Q: What does ωB97M-V//ωB97X-D3(BJ) give for the gas-phase electron-impact dissociative ionization e + MnCl(CO) → Mn(CO)⁺ + Cl + 2e (remark: not checked against measurements)?
A: The thermochemical threshold energy at 0 K is 11.04 eV.

Task: estimate the ωB97M-V//ωB97X-D3(BJ) result for the gas-phase electron-impact dissociative ionization e + Si(O)HBr → SiHBr⁺ + O + 2e (remark: not checked against measurements).
Answer: thermochemical threshold energy at 0 K 14.92 eV

Q: What does ωB97M-V//ωB97X-D3(BJ) give for the gas-phase dissociative electron attachment e⁻ + SiMeBr3 → SiBr3 + CH3⁻ (remark: not checked against measurements)?
A: The thermochemical threshold energy at 0 K is 3.85 eV.

Task: estimate the B2GP-PLYP-D3(BJ)//ωB97X-D3(BJ) result for the ionizing collision of an electron with a free AlHCl₂ molecule producing AlCl₂ + H⁺ + 2e (remark: not checked against measurements).
Answer: thermochemical threshold energy at 0 K 17.05 eV

Task: estimate the ωB97M-V//ωB97X-D3(BJ) result for the gas-phase dissociative electron attachment e⁻ + FeCpH(CO)2 → FeCp(CO)2⁻ + H (remark: not checked against measurements; the double hybrid and the other functionals disagree).
Answer: thermochemical threshold energy at 0 K 1.58 eV

Q: What does B2GP-PLYP-D3(BJ)//ωB97X-D3(BJ) give for the gas-phase dissociative ionization e⁻ + CH3CF2CH3 → CH3CFCH3⁺ + F + 2 e⁻ (parent molecule: 2,2-difluoropropane) (remark: this method's mean absolute error is over its lab check's limit)?
A: The thermochemical threshold energy at 0 K is 12.20 eV.

Q: What does CCSD(T)//ωB97X-D3(BJ) give for the gas-phase dissociative electron attachment e⁻ + GeMe2(vinyl) → GeMe2⁻ + C2H3 (remark: not checked against measurements)?
A: The thermochemical threshold energy at 0 K is 1.94 eV.

Task: estimate the B2GP-PLYP-D3(BJ)//ωB97X-D3(BJ) result for the gas-phase dissociative electron attachment e⁻ + Ir(acac)(C4H6) → Ir(C4H6) + acac⁻ (acac: acetylacetonato, ligand: butadiene) (remark: not checked against measurements).
Answer: thermochemical threshold energy at 0 K 2.61 eV

Task: estimate the PBE0-D3(BJ)//ωB97X-D3(BJ) result for the gas-phase ion-pair formation e⁻ + CH2Br2 → CH2Br⁺ + Br⁻ + e⁻ (remark: not checked against measurements).
Answer: thermochemical threshold energy at 0 K 8.17 eV

Q: What does CCSD(T)//ωB97X-D3(BJ) give for the gas-phase ion-pair formation e⁻ + GeCl2(OMe) → GeCl2⁻ + OCH3⁺ (rearranged) + e⁻ (remark: not checked against measurements)?
A: The thermochemical threshold energy at 0 K is 7.46 eV.

Task: estimate the ωB97M-V//ωB97X-D3(BJ) result for the gas-phase dissociative ionization e⁻ + Ir(SiH3)(CO)4 → Ir(CO)4 + SiH3⁺ + 2 e⁻ (remark: not checked against measurements).
Answer: thermochemical threshold energy at 0 K 11.00 eV

Q: What does ωB97M-V//ωB97X-D3(BJ) give for the gas-phase dissociative ionization e⁻ + GaH3(NCMe) → GaH3⁺ (as loosely held pieces) + MeCN + 2 e⁻ (NCMe: acetonitrile) (remark: not checked against measurements)?
A: The thermochemical threshold energy at 0 K is 10.81 eV.

Task: estimate the r2SCAN-D4//ωB97X-D3(BJ) result for the gas-phase dissociative ionization e⁻ + TeH(NMe2) → TeH + NMe2⁺ + 2 e⁻ (remark: not checked against measurements; a ground state's spin is unsure; the ion is taken intact, though it has a lower isomer).
Answer: thermochemical threshold energy at 0 K 10.05 eV

Q: What does ωB97M-V//ωB97X-D3(BJ) give for the gas-phase ion-pair formation e⁻ + BCl(OMe) → BCl⁻ + OCH3⁺ (rearranged) + e⁻ (remark: not checked against measurements)?
A: The thermochemical threshold energy at 0 K is 11.30 eV.

Task: estimate the PBE0-D3(BJ)//ωB97X-D3(BJ) result for the gas-phase ion-pair process e⁻ + BF(OH)₂ → BF(OH)⁺ + OH⁻ + e⁻ (remark: not checked against measurements).
Answer: thermochemical threshold energy at 0 K 12.30 eV

Q: What does r2SCAN-D4//ωB97X-D3(BJ) give for the gas-phase dissociative ionization e⁻ + InMe(OSiMe3) → In(OSiMe3)⁺ + CH3 + 2 e⁻ (remark: not checked against measurements)?
A: The thermochemical threshold energy at 0 K is 8.78 eV.

Task: estimate the ωB97M-V//ωB97X-D3(BJ) result for the O-loss channel forming ZrI₂⁻ in DEA to gaseous ZrOI₂ (remark: not checked against measurements; a ground state's spin is unsure).
Answer: thermochemical threshold energy at 0 K 5.82 eV

Task: estimate the CCSD(T)//ωB97X-D3(BJ) result for the gas-phase ion-pair formation e⁻ + RuHCl → RuCl⁺ + H⁻ + e⁻ (remark: not checked against measurements; a ground state's spin is unsure).
Answer: thermochemical threshold energy at 0 K 9.92 eV

Task: estimate the B2GP-PLYP-D3(BJ)//ωB97X-D3(BJ) result for the ionizing collision of an electron with a free MoCl₄I molecule producing MoCl₃I + Cl⁺ + 2e (remark: not checked against measurements).
Answer: thermochemical threshold energy at 0 K 14.99 eV

Q: What does ωB97M-V//ωB97X-D3(BJ) give for the gas-phase ion-pair formation e⁻ + Ta(vinyl)F4 → Ta(vinyl)F3⁺ + F⁻ + e⁻ (remark: not checked against measurements)?
A: The thermochemical threshold energy at 0 K is 9.65 eV.

Task: estimate the B2GP-PLYP-D3(BJ)//ωB97X-D3(BJ) result for the gas-phase dissociative ionization e⁻ + nBuSH → nBu + SH⁺ + 2 e⁻ (parent molecule: 1-butanethiol) (remark: not checked against measurements).
Answer: thermochemical threshold energy at 0 K 13.34 eV

Task: estimate the ωB97M-V//ωB97X-D3(BJ) result for the gas-phase DEA pathway of HfCl(NH₂)₂ with HfCl(NH₂)⁻ as the ionic fragment and NH₂ as the neutral fragment (remark: not checked against measurements).
Answer: thermochemical threshold energy at 0 K 3.72 eV

Task: estimate the r2SCAN-D4//ωB97X-D3(BJ) result for the gas-phase dissociative electron attachment e⁻ + Ti(NH2)3(NMe2) → Ti(NH2)2(NMe2)⁻ + NH2 (remark: not checked against measurements; a ground state's spin is unsure).
Answer: thermochemical threshold energy at 0 K 3.79 eV

Q: What does r2SCAN-D4//ωB97X-D3(BJ) give for the gas-phase dissociative electron attachment e⁻ + BH2(SMe) → BH(SMe) + H⁻ (remark: not checked against measurements)?
A: The thermochemical threshold energy at 0 K is 3.50 eV.

Task: estimate the r2SCAN-D4//ωB97X-D3(BJ) result for the gas-phase dissociative ionization e⁻ + MgH(tBu) → MgH⁺ + tBu + 2 e⁻ (remark: not checked against measurements).
Answer: thermochemical threshold energy at 0 K 8.77 eV

Q: What does PBE0-D3(BJ)//ωB97X-D3(BJ) give for the gas-phase electron-impact dissociative ionization e + AlHCl → AlCl⁺ + H + 2e (remark: not checked against measurements)?
A: The thermochemical threshold energy at 0 K is 10.68 eV.

Q: What does CCSD(T)//ωB97X-D3(BJ) give for the ionizing collision of an electron with a free SeO₃ molecule producing SeO₂ + O⁺ + 2e (remark: not checked against measurements)?
A: The thermochemical threshold energy at 0 K is 15.56 eV.

Task: estimate the B2GP-PLYP-D3(BJ)//ωB97X-D3(BJ) result for the formation of the SbCl(SH)⁺/Cl⁻ ion pair in electron collisions with free SbCl₂(SH) molecules (remark: not checked against measurements).
Answer: thermochemical threshold energy at 0 K 7.52 eV

Q: What does PBE0-D3(BJ)//ωB97X-D3(BJ) give for the gas-phase dissociative electron attachment e⁻ + MoO2Et → MoO2⁻ + C2H5 (remark: not checked against measurements)?
A: The thermochemical threshold energy at 0 K is 1.01 eV.

Q: What does PBE0-D3(BJ)//ωB97X-D3(BJ) give for the gas-phase dissociative ionization e⁻ + RhS → Rh + S⁺ + 2 e⁻ (remark: not checked against measurements; a ground state's spin is unsure; an atom's spin-orbit lowering may be too small)?
A: The thermochemical threshold energy at 0 K is 13.95 eV.

Q: What does ωB97M-V//ωB97X-D3(BJ) give for the ionizing collision of an electron with a free GaF₂I molecule producing GaF₂ + I⁺ + 2e (remark: not checked against measurements)?
A: The thermochemical threshold energy at 0 K is 13.15 eV.

Task: estimate the B2GP-PLYP-D3(BJ)//ωB97X-D3(BJ) result for the gas-phase electron-impact dissociative ionization e + ReO₂F → ReO₂⁺ + F + 2e (remark: not checked against measurements; a ground state's spin is unsure).
Answer: thermochemical threshold energy at 0 K 15.10 eV